First-principles data

We ran AM05 on Ti2Ru3Al (space group P4/mmm) and found that its density of states within about 0.2 eV of the Fermi level is 0.440 states/eV per atom. We ran SOGGA on Heusler Ni2ZnGe and found that its energy of formation is -0.33 eV/atom.